optB88-vdW//r2SCAN+rVV10 predicts that Mo(CO)6 adsorbed on a full inhibitor layer of butylamine (bound by BuNH2 → C4H10N* + ½ H2; 6.1 per nm²) on W(110) (clean surface) (1.48 nm² surface unit cell) (remark: not checked against measurements) has a molecular adsorption energy (negative if bound) of -0.45 eV. r2SCAN+rVV10 predicts that benzenethiol adsorbed on amorphous Si3N4 film surface with NH2 and NH site densities of 4.3 and 4.3 nm⁻², respectively (1.16 nm² surface unit cell) (remark: not checked against measurements; one patch of a glass that a learned potential made; the slab has a lower form) has a molecular adsorption energy (negative if bound) of -0.82 eV. r2SCAN+rVV10 predicts that (1,3-cyclohexadiene)(p-cymene)ruthenium adsorbed on a full inhibitor layer of bis(dimethylamino)dimethylsilane (bound by SiMe2(NMe2)2 + H* → SiC4H12N* + C2H7N; 2.1 per nm²), less one molecule per cell, on amorphous SiO2 with 4.1 OH per nm² (1.45 nm² cell) (remark: not checked against measurements; one patch of a glass that a learned potential made; the reference layer relaxed to a lower form; the slab has a lower form) has a molecular adsorption energy (negative if bound) of -0.95 eV. ωB97M-V//r2SCAN+rVV10 predicts that pinacolborane adsorbed on OH-terminated amorphous HfO2 (6.7 OH nm⁻²) (1.19 nm² surface unit cell) (remark: not checked against measurements; includes a surface proton's move; one patch of a glass that a learned potential made) has a molecular adsorption energy (negative if bound) of -1.58 eV.